DFT results

Mg2ZnCdTe4 in I-4 by r2SCAN+D3(BJ) => hole effective mass (harmonic mean over directions) 0.347 mₑ
Ti2Sn2Te3SSe4 in P1 by r2SCAN => hole effective mass (harmonic mean over directions) 0.657 mₑ, highest phonon frequency at q = 0 for the cell used in the calculation 403.8 1/cm, mixing energy relative to TiSnS2Se2 and TiSnTe2Se2 in the C2 structure 3.734 meV/atom
Ba4SbCl5 in Immm by vdW-DF-C09 (remark: doubtful) => hole effective mass (harmonic mean over directions) 0.519 mₑ
CaZn3Te4 in Pm by r2SCAN (remark: doubtful) => hole effective mass (harmonic mean over directions) 0.403 mₑ